First-principles data

| Crystal | Space group | Functional | Result |
|---|---|---|---|
| IrCoAl2 | Fm-3m | WC | density of states within about 0.2 eV of the Fermi level 0.397 states/eV per atom; mean Fermi velocity 3.460 10⁵ m/s |
| Fe2Co | No. 69 | r²SCAN | density of states within about 0.2 eV of the Fermi level 0.420 states/eV per atom; mean Fermi velocity 5.592 10⁵ m/s; spin polarisation near the Fermi level -36.66 %; largest spin moment on one atom 2.765 μB |